Computed values

Ta₂AlC MAX phase(10-10) / r²SCAN / E_vac − E_F: 4.0 eV
Fe₂Pt₃Al(3 1 0) [C2/m, #12] / r²SCAN / E_vac − E_F: 4.8 eV
Nb₅Ge₃B(0 3 1) [Pnma, #62] / r²SCAN / E_vac − E_F: 4.4 eV
Pb4Ru4O13 [F-43m], (110) surface / r2SCAN+rVV10 / E_vac − E_F: 4.7 eV
BaSn3 [P63/mmc], (10-11) surface / r2SCAN+rVV10 / E_vac − E_F: 3.8 eV
Ti₂InN MAX phase(10-13) / r²SCAN / E_vac − E_F: 4.0 eV
Mo₁₃N₂₄(0001) [P-6m2, #187] / r2SCAN+rVV10 / E_vac − E_F: 7.1 eV
Sc2ON [I41/amd], (101) surface / PBEsol / E_vac − E_F: 2.0 eV
Heusler Co₂VAl(1 1 0) / r²SCAN / E_vac − E_F: 4.8 eV
Pr₂Ru₃Ge₅(1 0 1) [P4/mnc, #128] / PBEsol / E_vac − E_F: 3.6 eV
TiW₂B₄(1 1 1) [Pmma, #51] / r²SCAN / E_vac − E_F: 4.6 eV
B2 VRu [Pm-3m], (110) surface / r²SCAN / E_vac − E_F: 4.8 eV